Relaxed structures from a DFT study of Ir(C2H4)2Cp adsorbed on Ir(211) precovered with 7.7 O per nm²

They can include metastable forms and reference structures, such as a clean host or a free molecule. Learned potentials proposed many of the starting structures, and made any amorphous part.

A slab (C9H13Ir121O14), relaxed in rev-vdW-DF2 with the first 60 atoms held:
157
Lattice="13.643 0 0 -2.7286 13.3674 0 0 0 30" pbc="T T F"
Ir 6.822 0 6
Ir -0.273 1.337 6
Ir 6.276 2.674 6
Ir -0.819 4.01 6
Ir 5.73 5.347 6
Ir -1.364 6.684 6
Ir 5.184 8.02 6
Ir -1.91 9.357 6
Ir 4.639 10.694 6
Ir -2.456 12.031 6
Ir 2.183 0.446 6.788
Ir 8.732 1.782 6.788
Ir 1.637 3.119 6.788
Ir 8.186 4.456 6.788
Ir 1.091 5.792 6.788
Ir 7.64 7.129 6.788
Ir 0.546 8.466 6.788
Ir 7.094 9.803 6.788
Ir 0 11.139 6.788
Ir 6.549 12.476 6.788
Ir 11.187 0.891 7.575
Ir 4.093 2.228 7.575
Ir 10.642 3.565 7.575
Ir 3.547 4.901 7.575
Ir 10.096 6.238 7.575
Ir 3.002 7.575 7.575
Ir 9.55 8.912 7.575
Ir 2.456 10.248 7.575
Ir 9.004 11.585 7.575
Ir 1.91 12.922 7.575
Ir 0 0 8.363
Ir 6.549 1.337 8.363
Ir -0.546 2.674 8.363
Ir 6.003 4.01 8.363
Ir -1.091 5.347 8.363
Ir 5.457 6.684 8.363
Ir -1.637 8.02 8.363
Ir 4.912 9.357 8.363
Ir -2.183 10.694 8.363
Ir 4.366 12.031 8.363
Ir 9.004 0.446 9.151
Ir 1.91 1.782 9.151
Ir 8.459 3.119 9.151
Ir 1.364 4.456 9.151
Ir 7.913 5.792 9.151
Ir 0.819 7.129 9.151
Ir 7.367 8.466 9.151
Ir 0.273 9.803 9.151
Ir 6.822 11.139 9.151
Ir -0.273 12.476 9.151
Ir 4.366 0.891 9.938
Ir 10.914 2.228 9.938
Ir 3.82 3.565 9.938
Ir 10.369 4.901 9.938
Ir 3.274 6.238 9.938
Ir 9.823 7.575 9.938
Ir 2.729 8.912 9.938
Ir 9.277 10.248 9.938
Ir 2.183 11.585 9.938
Ir 8.732 12.922 9.938
Ir 13.347 1.325 10.708
Ir 6.259 2.671 10.697
Ir 12.799 4.013 10.709
Ir 5.703 5.35 10.716
Ir 12.255 6.672 10.713
Ir 5.161 8.007 10.711
Ir 11.712 9.354 10.697
Ir 4.608 10.696 10.712
Ir 11.158 12.035 10.715
Ir 4.07 13.356 10.718
Ir 2.171 0.443 11.448
Ir 1.076 5.789 11.44
Ir 7.63 7.124 11.444
Ir 6.533 12.476 11.439
Ir 8.704 1.781 11.515
Ir 1.61 3.116 11.498
Ir 8.154 4.447 11.507
Ir 0.523 8.455 11.491
Ir 7.068 9.799 11.499
Ir -0.035 11.14 11.482
Ir 11.181 0.894 12.297
Ir 4.085 2.23 12.293
Ir 10.643 3.568 12.306
Ir 3.547 4.904 12.305
Ir 10.095 6.225 12.292
Ir 2.995 7.573 12.302
Ir 9.543 8.916 12.292
Ir 2.467 10.254 12.3
Ir 9.007 11.586 12.307
Ir 1.907 12.913 12.299
Ir 6.528 1.354 13.066
Ir 13.082 2.672 13.067
Ir 5.995 3.99 13.065
Ir 11.992 8.044 13.084
Ir 4.899 9.355 13.071
Ir 11.463 10.665 13.086
Ir 12.529 5.344 13.158
Ir 5.428 6.676 13.177
Ir 4.34 12.025 13.169
Ir 10.886 13.354 13.169
Ir 9.002 0.435 13.797
Ir 1.896 1.818 13.82
Ir 1.362 4.42 13.82
Ir 7.91 5.793 13.797
Ir 0.794 7.145 13.807
Ir 7.354 8.493 13.815
Ir 0.264 9.801 13.771
Ir 6.819 11.104 13.818
Ir -0.284 12.439 13.812
Ir 8.438 3.115 13.882
Ir 10.937 2.176 14.644
Ir 10.33 4.95 14.646
Ir 4.436 0.897 14.659
Ir 3.814 3.554 14.658
Ir 3.266 6.258 14.674
Ir 9.899 7.58 14.666
Ir 2.717 8.876 14.661
Ir 9.288 10.235 14.666
Ir 2.12 11.598 14.665
Ir 8.719 12.938 14.676
O 1.148 0.243 14.874
O 0.037 5.567 14.878
O 6.594 6.921 14.892
O 5.487 12.241 14.894
H 6.563 3.187 15.673
C 7.615 3 15.941
O 11.064 3.652 15.89
O 2.782 10.317 15.949
O 4.457 2.309 16.001
O 3.883 4.957 15.986
O 3.236 7.63 16.043
O 9.915 8.99 15.995
O 9.307 11.64 15.988
O 2.204 12.981 16.025
O 11.371 0.934 16.065
O 10.303 6.286 16.055
H 7.388 0.758 16.296
C 7.82 1.702 16.625
H 8.132 5.026 16.877
C 8.183 3.942 16.951
C 8.782 1.837 17.668
H 5.781 5.187 17.765
C 9.016 3.244 17.861
H 9.269 1.027 18.204
H 6.191 0.083 18.302
Ir 6.881 2.736 18.321
H 4.254 3.373 18.435
H 9.7 3.689 18.578
C 5.957 4.668 18.712
C 5.895 0.907 18.955
H 4.816 1.034 19.048
C 5.081 3.638 19.099
H 6.552 5.214 19.448
C 6.77 1.36 19.972
H 7.734 0.87 20.125
H 4.944 3.389 20.154
H 6.38 1.861 20.86

A slab (C9H13Ir121O14), relaxed in rev-vdW-DF2 with the first 60 atoms held:
157
Lattice="13.643 0 0 -2.7286 13.3674 0 0 0 30" pbc="T T F"
Ir 6.822 0 6
Ir -0.273 1.337 6
Ir 6.276 2.674 6
Ir -0.819 4.01 6
Ir 5.73 5.347 6
Ir -1.364 6.684 6
Ir 5.184 8.02 6
Ir -1.91 9.357 6
Ir 4.639 10.694 6
Ir -2.456 12.031 6
Ir 2.183 0.446 6.788
Ir 8.732 1.782 6.788
Ir 1.637 3.119 6.788
Ir 8.186 4.456 6.788
Ir 1.091 5.792 6.788
Ir 7.64 7.129 6.788
Ir 0.546 8.466 6.788
Ir 7.094 9.803 6.788
Ir 0 11.139 6.788
Ir 6.549 12.476 6.788
Ir 11.187 0.891 7.575
Ir 4.093 2.228 7.575
Ir 10.642 3.565 7.575
Ir 3.547 4.901 7.575
Ir 10.096 6.238 7.575
Ir 3.002 7.575 7.575
Ir 9.55 8.912 7.575
Ir 2.456 10.248 7.575
Ir 9.004 11.585 7.575
Ir 1.91 12.922 7.575
Ir 0 0 8.363
Ir 6.549 1.337 8.363
Ir -0.546 2.674 8.363
Ir 6.003 4.01 8.363
Ir -1.091 5.347 8.363
Ir 5.457 6.684 8.363
Ir -1.637 8.02 8.363
Ir 4.912 9.357 8.363
Ir -2.183 10.694 8.363
Ir 4.366 12.031 8.363
Ir 9.004 0.446 9.151
Ir 1.91 1.782 9.151
Ir 8.459 3.119 9.151
Ir 1.364 4.456 9.151
Ir 7.913 5.792 9.151
Ir 0.819 7.129 9.151
Ir 7.367 8.466 9.151
Ir 0.273 9.803 9.151
Ir 6.822 11.139 9.151
Ir -0.273 12.476 9.151
Ir 4.366 0.891 9.938
Ir 10.914 2.228 9.938
Ir 3.82 3.565 9.938
Ir 10.369 4.901 9.938
Ir 3.274 6.238 9.938
Ir 9.823 7.575 9.938
Ir 2.729 8.912 9.938
Ir 9.277 10.248 9.938
Ir 2.183 11.585 9.938
Ir 8.732 12.922 9.938
Ir 13.347 1.322 10.711
Ir 6.254 2.67 10.697
Ir 12.794 4.013 10.712
Ir 5.701 5.351 10.714
Ir 12.256 6.674 10.718
Ir 5.161 8.008 10.706
Ir 11.717 9.355 10.7
Ir 4.614 10.696 10.708
Ir 11.162 12.031 10.719
Ir 4.069 13.356 10.713
Ir 2.173 0.439 11.445
Ir 1.076 5.792 11.439
Ir 7.628 7.127 11.447
Ir 6.534 12.473 11.439
Ir 8.709 1.772 11.491
Ir 1.609 3.117 11.498
Ir 8.15 4.456 11.481
Ir 0.519 8.467 11.52
Ir 7.07 9.8 11.496
Ir -0.031 11.127 11.515
Ir 11.179 0.89 12.3
Ir 4.086 2.232 12.292
Ir 10.653 3.569 12.3
Ir 3.549 4.903 12.306
Ir 10.092 6.228 12.297
Ir 2.993 7.578 12.292
Ir 9.545 8.914 12.292
Ir 2.465 10.254 12.309
Ir 9.007 11.587 12.304
Ir 1.909 12.91 12.29
Ir 6.535 1.361 13.085
Ir 13.084 2.671 13.071
Ir 6.005 3.981 13.085
Ir 11.985 8.035 13.066
Ir 4.901 9.356 13.062
Ir 11.457 10.67 13.079
Ir 12.524 5.34 13.171
Ir 5.431 6.67 13.167
Ir 4.346 12.029 13.154
Ir 10.878 13.362 13.173
Ir 8.98 0.46 13.807
Ir 1.896 1.816 13.816
Ir 8.45 3.117 13.771
Ir 1.358 4.423 13.819
Ir 7.899 5.755 13.81
Ir 0.811 7.12 13.805
Ir 7.356 8.502 13.817
Ir 6.82 11.103 13.819
Ir -0.28 12.48 13.797
Ir 0.255 9.795 13.898
Ir 2.766 8.834 14.624
Ir 2.126 11.655 14.631
Ir 4.437 0.897 14.668
Ir 10.903 2.192 14.66
Ir 3.83 3.555 14.668
Ir 10.302 4.918 14.667
Ir 3.268 6.247 14.677
Ir 9.886 7.567 14.653
Ir 9.274 10.25 14.659
Ir 8.723 12.936 14.675
O 1.127 0.251 14.881
O 0.027 5.569 14.896
O 6.605 6.93 14.874
O 5.493 12.249 14.878
O 2.905 10.35 15.831
O 10.963 3.632 15.947
H -1.321 8.875 15.864
C -0.491 9.587 15.916
O 11.42 0.946 16.04
O 4.463 2.307 15.993
O 3.848 4.951 15.996
O 10.352 6.292 16.034
O 9.909 8.992 15.981
O 9.322 11.64 15.995
O 3.215 7.618 16.066
O 2.093 12.965 16.068
H 0.471 8.961 16.309
H -0.198 11.642 16.676
C -0.786 10.725 16.79
H -1.846 10.913 16.992
H -0.838 7.016 17.166
H 11.179 8.832 17.761
H 3.301 9.319 17.914
H 2.089 11.727 18.031
C -0.787 7.494 18.148
Ir 0.23 9.396 18.094
C -1.702 8.529 18.482
C 2.503 9.59 18.599
C 1.837 10.861 18.641
H -0.364 6.858 18.929
C 1.881 8.721 19.526
H 11.662 8.69 19.526
C 0.812 10.796 19.65
H 2.138 7.679 19.693
H 0.158 11.604 19.964
C 0.81 9.449 20.167
H 0.154 9.067 20.946

A slab (C9H13Ir121O14), relaxed in rev-vdW-DF2 with the first 60 atoms held:
157
Lattice="13.643 0 0 -2.7286 13.3674 0 0 0 30" pbc="T T F"
Ir 6.822 0 6
Ir -0.273 1.337 6
Ir 6.276 2.674 6
Ir -0.819 4.01 6
Ir 5.73 5.347 6
Ir -1.364 6.684 6
Ir 5.184 8.02 6
Ir -1.91 9.357 6
Ir 4.639 10.694 6
Ir -2.456 12.031 6
Ir 2.183 0.446 6.788
Ir 8.732 1.782 6.788
Ir 1.637 3.119 6.788
Ir 8.186 4.456 6.788
Ir 1.091 5.792 6.788
Ir 7.64 7.129 6.788
Ir 0.546 8.466 6.788
Ir 7.094 9.803 6.788
Ir 0 11.139 6.788
Ir 6.549 12.476 6.788
Ir 11.187 0.891 7.575
Ir 4.093 2.228 7.575
Ir 10.642 3.565 7.575
Ir 3.547 4.901 7.575
Ir 10.096 6.238 7.575
Ir 3.002 7.575 7.575
Ir 9.55 8.912 7.575
Ir 2.456 10.248 7.575
Ir 9.004 11.585 7.575
Ir 1.91 12.922 7.575
Ir 0 0 8.363
Ir 6.549 1.337 8.363
Ir -0.546 2.674 8.363
Ir 6.003 4.01 8.363
Ir -1.091 5.347 8.363
Ir 5.457 6.684 8.363
Ir -1.637 8.02 8.363
Ir 4.912 9.357 8.363
Ir -2.183 10.694 8.363
Ir 4.366 12.031 8.363
Ir 9.004 0.446 9.151
Ir 1.91 1.782 9.151
Ir 8.459 3.119 9.151
Ir 1.364 4.456 9.151
Ir 7.913 5.792 9.151
Ir 0.819 7.129 9.151
Ir 7.367 8.466 9.151
Ir 0.273 9.803 9.151
Ir 6.822 11.139 9.151
Ir -0.273 12.476 9.151
Ir 4.366 0.891 9.938
Ir 10.914 2.228 9.938
Ir 3.82 3.565 9.938
Ir 10.369 4.901 9.938
Ir 3.274 6.238 9.938
Ir 9.823 7.575 9.938
Ir 2.729 8.912 9.938
Ir 9.277 10.248 9.938
Ir 2.183 11.585 9.938
Ir 8.732 12.922 9.938
Ir 6.815 0.001 10.698
Ir 13.344 1.336 10.73
Ir 6.253 2.67 10.717
Ir 5.71 5.34 10.736
Ir 12.26 6.662 10.718
Ir 5.164 8.009 10.708
Ir 11.719 9.361 10.704
Ir 4.627 10.688 10.689
Ir 11.166 12.031 10.698
Ir 12.789 3.998 10.757
Ir 2.166 0.439 11.499
Ir 8.732 1.772 11.507
Ir 1.621 3.12 11.459
Ir 8.163 4.436 11.478
Ir 1.069 5.785 11.478
Ir 7.635 7.122 11.476
Ir 0.519 8.459 11.515
Ir 7.085 9.785 11.469
Ir -0.019 11.142 11.488
Ir 6.543 12.462 11.482
Ir 2.458 10.244 12.246
Ir 11.203 0.872 12.338
Ir 4.12 2.233 12.306
Ir 10.641 3.552 12.322
Ir 3.529 4.915 12.274
Ir 10.097 6.232 12.289
Ir 2.993 7.577 12.269
Ir 9.548 8.908 12.261
Ir 9.022 11.582 12.287
Ir 1.929 12.932 12.251
Ir 4.868 9.363 13.043
Ir 6.564 1.323 13.107
Ir -0.515 2.621 13.079
Ir 6.052 3.999 13.059
Ir 5.385 6.695 13.149
Ir 11.988 8.05 13.079
Ir 11.448 10.709 13.126
Ir 4.328 11.994 13.051
Ir -2.704 13.338 13.089
Ir 12.474 5.354 13.171
Ir 8.975 0.414 13.774
Ir 1.949 1.779 13.791
Ir 8.465 3.069 13.847
Ir 1.314 4.42 13.839
Ir 0.167 9.798 13.834
Ir 6.764 11.09 13.832
Ir -0.34 12.481 13.836
Ir 7.904 5.813 13.861
Ir 0.783 7.161 13.883
Ir 7.334 8.425 13.865
Ir 4.379 0.907 14.581
Ir 10.285 4.975 14.65
Ir 3.267 6.266 14.629
Ir 9.263 10.258 14.551
Ir 2.243 11.626 14.611
Ir 8.632 12.818 14.597
Ir 9.984 7.603 14.676
Ir 2.834 8.988 14.661
Ir 3.723 3.521 14.786
Ir 10.748 2.037 14.87
O 12.739 2.357 14.919
O 5.572 3.953 14.928
O -0.075 5.562 14.852
O 6.474 6.864 14.877
O 1.817 3.07 15.345
O 8.307 4.441 15.331
O 7.278 9.822 15.347
O 1.342 10.081 15.518
Ir 4.679 12.547 15.533
O 1.942 7.432 15.613
O 0.782 12.719 15.572
O 10.928 3.724 15.92
O 10.06 9.143 15.887
O 10.529 6.386 16.027
H 5.139 8.852 15.95
O 3.506 5.017 16.057
H 6.106 2.18 16.169
C 4.237 9.401 16.241
C 5.451 1.325 16.38
C 7.689 12.429 16.564
C 9.671 1.295 16.689
C 4.588 10.795 16.743
C 6.423 13.237 16.693
C 8.845 13.253 16.739
H 7.688 11.365 16.796
C 6.183 0.148 16.944
C 11.104 1.276 16.862
H 9.054 2.126 17.038
H 4.636 1.642 17.057
H 3.731 8.854 17.058
H 9.817 12.919 17.101
H 5.596 10.725 17.185
H 11.682 2.06 17.353
H 2.755 12.779 17.367
H 3.879 11.09 17.532
H 6.002 13.054 17.704
H 6.857 0.488 17.752

A slab (C9H13Ir121O14), relaxed in rev-vdW-DF2 with the first 60 atoms held:
157
Lattice="13.643 0 0 -2.7286 13.3674 0 0 0 30" pbc="T T F"
Ir 6.822 0 6
Ir -0.273 1.337 6
Ir 6.276 2.674 6
Ir -0.819 4.01 6
Ir 5.73 5.347 6
Ir -1.364 6.684 6
Ir 5.184 8.02 6
Ir -1.91 9.357 6
Ir 4.639 10.694 6
Ir -2.456 12.031 6
Ir 2.183 0.446 6.788
Ir 8.732 1.782 6.788
Ir 1.637 3.119 6.788
Ir 8.186 4.456 6.788
Ir 1.091 5.792 6.788
Ir 7.64 7.129 6.788
Ir 0.546 8.466 6.788
Ir 7.094 9.803 6.788
Ir 0 11.139 6.788
Ir 6.549 12.476 6.788
Ir 11.187 0.891 7.575
Ir 4.093 2.228 7.575
Ir 10.642 3.565 7.575
Ir 3.547 4.901 7.575
Ir 10.096 6.238 7.575
Ir 3.002 7.575 7.575
Ir 9.55 8.912 7.575
Ir 2.456 10.248 7.575
Ir 9.004 11.585 7.575
Ir 1.91 12.922 7.575
Ir 0 0 8.363
Ir 6.549 1.337 8.363
Ir -0.546 2.674 8.363
Ir 6.003 4.01 8.363
Ir -1.091 5.347 8.363
Ir 5.457 6.684 8.363
Ir -1.637 8.02 8.363
Ir 4.912 9.357 8.363
Ir -2.183 10.694 8.363
Ir 4.366 12.031 8.363
Ir 9.004 0.446 9.151
Ir 1.91 1.782 9.151
Ir 8.459 3.119 9.151
Ir 1.364 4.456 9.151
Ir 7.913 5.792 9.151
Ir 0.819 7.129 9.151
Ir 7.367 8.466 9.151
Ir 0.273 9.803 9.151
Ir 6.822 11.139 9.151
Ir -0.273 12.476 9.151
Ir 4.366 0.891 9.938
Ir 10.914 2.228 9.938
Ir 3.82 3.565 9.938
Ir 10.369 4.901 9.938
Ir 3.274 6.238 9.938
Ir 9.823 7.575 9.938
Ir 2.729 8.912 9.938
Ir 9.277 10.248 9.938
Ir 2.183 11.585 9.938
Ir 8.732 12.922 9.938
Ir 13.347 1.326 10.708
Ir 6.259 2.671 10.697
Ir 12.799 4.013 10.709
Ir 5.703 5.35 10.716
Ir 12.255 6.672 10.713
Ir 5.161 8.007 10.711
Ir 11.712 9.354 10.697
Ir 4.608 10.696 10.712
Ir 11.158 12.035 10.715
Ir 4.07 13.356 10.718
Ir 2.171 0.443 11.448
Ir 1.075 5.789 11.44
Ir 7.63 7.124 11.444
Ir 6.534 12.476 11.439
Ir 8.704 1.781 11.514
Ir 1.61 3.116 11.498
Ir 8.153 4.447 11.507
Ir 0.523 8.455 11.491
Ir 7.068 9.8 11.499
Ir -0.035 11.14 11.482
Ir 11.181 0.894 12.297
Ir 4.085 2.23 12.293
Ir 10.642 3.568 12.306
Ir 3.547 4.904 12.305
Ir 10.095 6.226 12.292
Ir 2.994 7.573 12.301
Ir 9.543 8.916 12.292
Ir 2.467 10.254 12.301
Ir 9.007 11.586 12.307
Ir 1.906 12.913 12.299
Ir 6.528 1.354 13.066
Ir 13.082 2.672 13.067
Ir 5.995 3.99 13.065
Ir 11.991 8.044 13.084
Ir 4.899 9.355 13.071
Ir 11.463 10.665 13.086
Ir 12.527 5.344 13.159
Ir 5.427 6.676 13.178
Ir 4.34 12.025 13.169
Ir 10.886 13.354 13.169
Ir 9.002 0.435 13.795
Ir 1.896 1.818 13.82
Ir 1.361 4.42 13.819
Ir 7.909 5.794 13.795
Ir 0.793 7.145 13.807
Ir 7.354 8.493 13.815
Ir 0.264 9.801 13.771
Ir 6.819 11.105 13.818
Ir -0.284 12.439 13.812
Ir 8.437 3.116 13.881
Ir 10.937 2.178 14.645
Ir 10.327 4.948 14.648
Ir 4.438 0.893 14.659
Ir 3.812 3.556 14.657
Ir 3.265 6.258 14.673
Ir 9.898 7.58 14.666
Ir 2.717 8.876 14.661
Ir 9.288 10.235 14.666
Ir 2.119 11.601 14.666
Ir 8.72 12.938 14.675
O 1.148 0.243 14.874
O 0.036 5.567 14.878
O 6.593 6.922 14.892
O 5.486 12.242 14.895
H 6.551 3.087 15.66
C 7.613 2.991 15.938
O 11.053 3.65 15.896
O 2.783 10.317 15.947
O 4.462 2.311 15.996
O 3.874 4.956 15.988
O 3.235 7.63 16.043
O 9.916 8.99 15.995
O 9.308 11.64 15.988
O 2.197 12.981 16.03
O 11.374 0.935 16.064
O 10.297 6.285 16.055
H 7.564 0.749 16.349
C 7.912 1.734 16.66
H 7.956 5.078 16.817
C 8.095 4.004 16.923
C 8.844 1.973 17.709
H 5.63 5.118 17.761
C 8.965 3.399 17.864
H 6.342 0.046 18.327
H 9.387 1.218 18.272
Ir 6.871 2.735 18.318
H 4.211 3.214 18.413
H 9.604 3.916 18.576
C 5.83 4.607 18.707
C 5.996 0.858 18.969
H 4.912 0.919 19.062
C 5.015 3.526 19.085
H 6.388 5.184 19.45
C 6.842 1.373 19.983
H 7.832 0.943 20.141
H 4.885 3.266 20.138
H 6.421 1.857 20.867

A slab (C9H13Ir121O14), relaxed in rev-vdW-DF2 with the first 60 atoms held:
157
Lattice="13.643 0 0 -2.7286 13.3674 0 0 0 30" pbc="T T F"
Ir 6.822 0 6
Ir -0.273 1.337 6
Ir 6.276 2.674 6
Ir -0.819 4.01 6
Ir 5.73 5.347 6
Ir -1.364 6.684 6
Ir 5.184 8.02 6
Ir -1.91 9.357 6
Ir 4.639 10.694 6
Ir -2.456 12.031 6
Ir 2.183 0.446 6.788
Ir 8.732 1.782 6.788
Ir 1.637 3.119 6.788
Ir 8.186 4.456 6.788
Ir 1.091 5.792 6.788
Ir 7.64 7.129 6.788
Ir 0.546 8.466 6.788
Ir 7.094 9.803 6.788
Ir 0 11.139 6.788
Ir 6.549 12.476 6.788
Ir 11.187 0.891 7.575
Ir 4.093 2.228 7.575
Ir 10.642 3.565 7.575
Ir 3.547 4.901 7.575
Ir 10.096 6.238 7.575
Ir 3.002 7.575 7.575
Ir 9.55 8.912 7.575
Ir 2.456 10.248 7.575
Ir 9.004 11.585 7.575
Ir 1.91 12.922 7.575
Ir 0 0 8.363
Ir 6.549 1.337 8.363
Ir -0.546 2.674 8.363
Ir 6.003 4.01 8.363
Ir -1.091 5.347 8.363
Ir 5.457 6.684 8.363
Ir -1.637 8.02 8.363
Ir 4.912 9.357 8.363
Ir -2.183 10.694 8.363
Ir 4.366 12.031 8.363
Ir 9.004 0.446 9.151
Ir 1.91 1.782 9.151
Ir 8.459 3.119 9.151
Ir 1.364 4.456 9.151
Ir 7.913 5.792 9.151
Ir 0.819 7.129 9.151
Ir 7.367 8.466 9.151
Ir 0.273 9.803 9.151
Ir 6.822 11.139 9.151
Ir -0.273 12.476 9.151
Ir 4.366 0.891 9.938
Ir 10.914 2.228 9.938
Ir 3.82 3.565 9.938
Ir 10.369 4.901 9.938
Ir 3.274 6.238 9.938
Ir 9.823 7.575 9.938
Ir 2.729 8.912 9.938
Ir 9.277 10.248 9.938
Ir 2.183 11.585 9.938
Ir 8.732 12.922 9.938
Ir 13.345 1.324 10.71
Ir 6.254 2.67 10.697
Ir 12.794 4.012 10.712
Ir 5.701 5.351 10.715
Ir 12.253 6.672 10.716
Ir 5.16 8.008 10.71
Ir 11.712 9.354 10.697
Ir 4.608 10.696 10.712
Ir 11.158 12.034 10.714
Ir 4.068 13.356 10.717
Ir 2.172 0.443 11.446
Ir 1.076 5.787 11.441
Ir 7.629 7.128 11.448
Ir 6.533 12.471 11.44
Ir 8.708 1.772 11.491
Ir 1.611 3.117 11.5
Ir 8.152 4.457 11.481
Ir 0.523 8.456 11.488
Ir 7.067 9.8 11.499
Ir -0.033 11.14 11.48
Ir 11.18 0.89 12.301
Ir 4.089 2.233 12.291
Ir 10.655 3.569 12.304
Ir 3.552 4.904 12.307
Ir 10.093 6.229 12.298
Ir 2.995 7.573 12.301
Ir 9.543 8.915 12.293
Ir 2.47 10.253 12.301
Ir 9.007 11.587 12.308
Ir 1.91 12.913 12.299
Ir 6.534 1.361 13.086
Ir 13.086 2.67 13.074
Ir 6.009 3.983 13.086
Ir 11.992 8.046 13.083
Ir 4.897 9.354 13.072
Ir -2.177 10.667 13.085
Ir 12.527 5.344 13.161
Ir 5.429 6.672 13.17
Ir 4.338 12.027 13.17
Ir 10.886 13.355 13.163
Ir 8.978 0.459 13.81
Ir 1.903 1.815 13.813
Ir 8.452 3.119 13.771
Ir 1.364 4.416 13.825
Ir 7.9 5.76 13.81
Ir 0.797 7.152 13.804
Ir 7.357 8.502 13.82
Ir 0.265 9.801 13.769
Ir 6.824 11.101 13.822
Ir -0.281 12.44 13.804
Ir 4.439 0.898 14.664
Ir 10.897 2.182 14.654
Ir 3.839 3.543 14.665
Ir 10.297 4.933 14.664
Ir 3.261 6.26 14.667
Ir 9.908 7.586 14.666
Ir 2.716 8.87 14.66
Ir 9.295 10.232 14.668
Ir 2.113 11.609 14.668
Ir 8.72 12.939 14.669
O 1.147 0.224 14.869
O 0.034 5.598 14.879
O 6.604 6.929 14.873
O 5.498 12.249 14.881
O 10.97 3.632 15.938
O 2.766 10.312 15.943
O 4.434 2.3 16.014
O 3.863 4.96 15.978
O 10.354 6.29 16.037
O 9.932 8.995 15.998
O 9.342 11.651 15.977
O 2.113 12.969 16.046
O 11.41 0.945 16.054
O 3.185 7.616 16.056
H -0.478 3.97 16.582
H -0.006 1.315 16.738
C 0.399 3.507 17.027
C 0.638 2.093 17.138
C 1.465 4.182 17.693
C 1.882 1.901 17.831
H 1.561 5.259 17.805
H 2.364 0.948 18.033
C 2.367 3.198 18.221
H 11.385 2.985 18.465
H 3.302 3.403 18.736
H 12.36 0.712 18.834
Ir 0.388 2.847 19.191
C 11.877 2.747 19.412
C 12.436 1.462 19.626
H 11.551 3.351 20.264
H 1.377 5.008 20.545
H 12.516 1.061 20.638
C 0.473 4.412 20.681
H -0.454 4.989 20.702
C 0.548 3.145 21.311
H 1.512 2.773 21.669
H -0.321 2.758 21.85
